Computed values

an isolated W adatom on Cu(110) under 3% biaxial tensile strain was studied in transition-state theory on RPBE with r2SCAN+rVV10's prefactor (remark: not checked against measurements; the adatom is metastable, as it's lower once it enters or rearranges the surface; functionals disagree on its spin; the prefactor is assumed, and may be tenfold off; only a scale, as the barrier is under 3 kT), where its adatom-surface atom exchange rate per path at 100 °C equals 1.1e+11 s⁻¹, its adatom-surface atom exchange rate per path at 250 °C equals 2.5e+11 s⁻¹ and its adatom-surface atom exchange rate per path at 400 °C equals 4e+11 s⁻¹.